DFT results

LaPd2Al2 (space group P4/nmm), Zn substituting for Pd (4-fold site), 1 in 16
functional: HSE
DOS near E$_{F}$ (about ±0.4 eV): 0.578 states/eV per atom

monoclinic Sb$_{3}$AsTe$_{3}$ (space group C2/m, No. 12), neutral Te-on-Sb antisite defect (TeSb) (site 3 of 3), 42-atom cell
functional: HSE06+D3(BJ)
DOS near E$_{F}$ (about ±0.4 eV): 0.190 states/eV per atom

Au6InSn3 (space group Cmc21)
functional: GGA-PBEsol
DOS near E$_{F}$ (about ±0.4 eV): 0.358 states/eV per atom
VRH shear modulus G: 17.37 GPa
aggregate Young's modulus Y (VRH): 49.12 GPa
Poisson's ratio (Voigt–Reuss–Hill average): 0.414
longitudinal sound velocity v$_{l}$ (polycrystalline): 2.977 km s⁻¹
transverse acoustic velocity v$_{T}$ in polycrystalline form: 1.142 km s⁻¹

orthorhombic V$_{6}$WGe (space group Amm2, No. 38), neutral Ge-on-vanadium antisite defect (Ge$_\text{V}$) (site 1 of 4), 32-atom cell
functional: r²SCAN
DOS near E$_{F}$ (about ±0.4 eV): 0.763 states/eV per atom

rhombohedral SrNi$_{4}$O$_{8}$ (space group R$\bar{3}$m, No. 166)
functional: r²SCAN
DOS near E$_{F}$ (about ±0.4 eV): 0.354 states/eV per atom
spin polarisation near the Fermi level: 12.73 %
largest single-site spin moment (m$_{max}$): 1.670 μB

orthorhombic MnAl6, bismuth substitutional on aluminum (site 2 of 3), 1/24 substitution
functional: r²SCAN
DOS near E$_{F}$ (about ±0.4 eV): 0.334 states/eV per atom

monoclinic HfSeTe (space group Pm, No. 6)
functional: HSE06+D3(BJ)
DOS near E$_{F}$ (about ±0.4 eV): 0.060 states/eV per atom

tetragonal YTaAl (space group P4/nmm, No. 129), neutral vacant Al site (VAl), 24-atom cell
functional: OFR2
DOS near E$_{F}$ (about ±0.4 eV): 0.943 states/eV per atom

NbMo3As6 (space group Cm), neutral B interstitial, 30-atom cell
functional: HSE
DOS near E$_{F}$ (about ±0.4 eV): 0.303 states/eV per atom

monoclinic Mg$_{6}$ZnGa (space group C2/m, No. 12), neutral C interstitial (C$_\text{i}$), 32-atom cell
functional: SCAN+rVV10
DOS near E$_{F}$ (about ±0.4 eV): 0.366 states/eV per atom

orthorhombic La$_{2}$Pt$_{5}$Zn$_{5}$ (space group Pmmm, No. 47), Co atom occupying a Pt lattice site (CoPt) (next to 6 Zn), 1 in 10
functional: r2SCAN+rVV10
DOS near E$_{F}$ (about ±0.4 eV): 0.489 states/eV per atom

tetragonal Ba$_{2}$Ag$_{3}$GaAl$_{4}$ (space group P$\bar{4}$m2, No. 115)
functional: HSE
DOS near E$_{F}$ (about ±0.4 eV): 0.484 states/eV per atom

hexagonal W$_{2}$Mo$_{5}$C$_{7}$ (space group P$\bar{6}$m2, No. 187), Si atom occupying a C lattice site (SiC) (site 2 of 4), 14.3% Si
functional: LDA
DOS near E$_{F}$ (about ±0.4 eV): 0.328 states/eV per atom

tetragonal HfGaAl (space group P4/nmm, No. 129)
functional: optB88-vdW
DOS near E$_{F}$ (about ±0.4 eV): 0.403 states/eV per atom

cubic TaNi$_{4}$Cu (space group F$\bar{4}$3m, No. 216)
functional: rev-vdW-DF2
DOS near E$_{F}$ (about ±0.4 eV): 0.699 states/eV per atom

hexagonal TiZnGa (space group P6$_{3}$/mmc, No. 194), Cd atom occupying a Zn lattice site (CdZn), 25% Cd
functional: SCAN
remark: doubtful: the average over energy may be far from the value at the Fermi level itself, and can even change the other way
DOS near E$_{F}$ (about ±0.4 eV): 0.448 states/eV per atom

orthorhombic La$_{5}$Ru$_{2}$Ga (space group Fmmm, No. 69), Lu atom occupying a La lattice site (LuLa) (site 1 of 3), 1 in 20
functional: HSE
DOS near E$_{F}$ (about ±0.4 eV): 0.724 states/eV per atom

monoclinic Ta$_{3}$RuSe$_{8}$ (space group Cm, No. 8), neutral Ta self-interstitial (Ta$_\text{i}$), 24-atom cell
functional: MS-B86bl
DOS near E$_{F}$ (about ±0.4 eV): 0.401 states/eV per atom

Ti2W2C3 (space group R3m)
functional: r²SCAN
DOS near E$_{F}$ (about ±0.4 eV): 0.408 states/eV per atom

monoclinic YAu$_{8}$Al$_{4}$ (space group C2/m, No. 12), neutral C interstitial (C$_\text{i}$), 26-atom cell
functional: r2SCAN+SOC
DOS near E$_{F}$ (about ±0.4 eV): 0.294 states/eV per atom

trigonal TaNbN$_{2}$ (space group P321, No. 150), As atom occupying a N lattice site (AsN) (next to 2 Nb and 3 Ta), 1 in 18
functional: GGA-PBEsol
DOS near E$_{F}$ (about ±0.4 eV): 0.163 states/eV per atom

tetragonal Nb$_{3}$Si$_{2}$ (space group P4/mbm, No. 127)
functional: LDA
DOS near E$_{F}$ (about ±0.4 eV): 0.608 states/eV per atom

LuY2La2P5 (space group C2/m, #12)
functional: TM
DOS near E$_{F}$ (about ±0.4 eV): 0.129 states/eV per atom

Mo2GaC MAX phase (space group P63/mmc), As substituting for Ga, 1 in 8
functional: r2SCAN+rVV10
DOS near E$_{F}$ (about ±0.4 eV): 0.513 states/eV per atom